InN(11-20) grown on AgCoO2(10-10) | r²SCAN+rVV10 with HSE06 band edges | valence offset (film less substrate): 0.44 eV | conduction offset (film less substrate): -1.67 eV
a-Hf0.5Si0.5O1.71N0.19/GaN interface | r²SCAN with hybrid band edges (remark: a learned potential made the glass; this method failed a lab check: barrier for electrons) | electron barrier: 2.50 eV
CsAu(110) grown on Ca2Ta2O7(110) | r²SCAN+rVV10 with HSE06 band edges | valence offset (film less substrate): 1.42 eV | conduction offset (film less substrate): -1.22 eV
PtSn2 deposited on AlGaAs2(110) | DFT (r2SCAN) | interface energy: 0.80 J/m²
In0.875Ga0.125As/In0.6875Al0.3125P on InP(001) | HSE06 + spin-orbit coupling | electron barrier from the first layer into the second: 0.880 eV | hole barrier from the first layer into the second: 0.585 eV | calculated first layer's gap: 0.369 eV | calculated second layer's gap: 1.835 eV
film of LaGa2(10-12) on monoclinic Ga2O3(100) | r²SCAN+rVV10 (remark: this method failed a lab check: work of separation) | work of separation: 1.02 J/m²
R-3c Ni3C(11-23) on P21212 Pd7Se4(100) | r²SCAN+rVV10 | work of separation: 2.65 J/m² | shortest distance across: 2.06 Å | contact potential: 0.19 eV
Li(110) coating on C49-type TiSi2(010) | r²SCAN+rVV10 | spacing: 1.98 Å